First-principles data

MoWN2 (P-3m1) (ε_biax = +2% in the (10-10) plane, all other strains zero) was studied in PBE, where its N(E) within ~0.2 eV of E_F equals 0.470 states/eV per atom and its Fermi velocity averaged over the Fermi surface equals 7.007 10⁵ m/s.
AlTlSSe (P4/mmm) was studied in PBEsol, where its N(E) within ~0.2 eV of E_F equals 0.430 states/eV per atom and its Fermi velocity averaged over the Fermi surface equals 8.135 10⁵ m/s.